Calculated properties

| Formula | Symmetry | System | measured | Theory | Result |
|---|---|---|---|---|---|
| Sn$_{3}$Sb$_{2}$Te$_{6}$ | R$\bar{3}$m | - | - | r2SCAN+rVV10 | formation energy -0.20 eV per atom |
| Mn$_{3}$Te$_{2}$Cl$_{4}$ (101) | Pnnm | - | - | r2SCAN+rVV10 | E$_{surf}$ 0.20 J/m2 |
| TlBa2Hf2TaO9 | P-3m1 | - | - | r²SCAN | shear modulus of elasticity 106 GPa; elastic modulus 266 GPa |
| YMo | R$\bar{3}$m | - | - | r²SCAN | total magnetic moment per atom 0.00 μ_B/atom |
| WRh$_{3}$As$_{5}$ | P2$_{1}$/c | - | - | r2SCAN+rVV10 | V/N 16.4 A^3/atom |
| ZnAl$_{2}$B$_{2}$ON$_{4}$ | P2$_{1}$ | - | - | r²SCAN | formation energy -1.46 eV per atom |
| TiNi$_{4}$P$_{2}$ (110) | P4$_{2}$/mnm | - | - | r²SCAN | workfunction 4.99 eV |
| Ca$_{2}$SnPF$_{3}$ | P$\bar{3}$m1 | - | - | r²SCAN | formation energy -2.88 eV per atom |
| MgFe$_{2}$Ni$_{3}$Sb$_{3}$ | P6$_{3}$mc | - | - | r²SCAN | formation energy -0.05 eV per atom |
| NiFe$_{2}$O$_{4}$ | P4$_{1}$22 | - | NiFe2O4 (Fd-3m): formation enthalpy = -1081.1 kJ/mol | HSE06 | formation energy -1.72 eV per atom |
| Bi$_{2}$Ni$_{2}$O$_{5}$ | I4/mmm | - | - | r2SCAN+U+rVV10 | total magnetic moment per atom 0.00 μ_B/atom |
| Na$_{2}$ZnH$_{2}$O | Cmc2$_{1}$ | - | - | r²SCAN | total magnetic moment per atom 0.00 μ_B/atom |
| ZnWO$_{3}$ | Fddd | - | - | r2SCAN+U | shear modulus of elasticity 54 GPa; elastic modulus 147 GPa |
| Zn$_{4}$SnO$_{5}$ | Pmn2$_{1}$ | - | - | r2SCAN+rVV10 | formation energy -1.59 eV per atom |
| VCrAl4 | C2 | - | - | r²SCAN | shear modulus of elasticity 65 GPa; elastic modulus 160 GPa |
| CdSn2As2 | P21 | - | - | r2SCAN+rVV10 | total magnetic moment per atom 0.00 μ_B/atom |
| Ni3BeSi4 | R-3m | double counting: fixed, bands: r2scan, kelvin: 600 | - | r2SCAN+DMFT at 600 K with a fixed double counting, paramagnetic | DMFT spectral gap in the paramagnetic state 0.0 eV; DMFT mass enhancement 1.07 |
| Mn4Fe10O21 | C2/c | - | - | r2SCAN+U | highest magnetic moment on any atom 3.88 μB; μ_0M_s 0.00 T; ferromagnetic stabilization energy relative to the lowest competing magnetic order -189 meV per magnetic atom |
| MgNi$_{4}$S$_{5}$ | P$\bar{6}$m2 | - | - | r2SCAN+rVV10 | total magnetic moment per atom 0.00 μ_B/atom |
| Ti3W5Ru2 | P4/mmm | (111) surface | - | r²SCAN | workfunction 4.50 eV |
| Ga$_{2}$IrO$_{6}$ | C2 | transition: Néel | - | r2SCAN linear response | Weiss constant θ from linear-response J$_{ij}$ -352 K |
| BaPt5In2 | Imm2 | - | - | r²SCAN | V/N 20.4 A^3/atom |
| La$_{2}$GdScRuI$_{5}$ | P1 | - | - | r²SCAN | formation energy -1.29 eV per atom |
| Cu$_{2}$B$_{2}$O$_{5}$ | P$\bar{1}$ | - | - | r2SCAN+U | V/N 9.8 A^3/atom |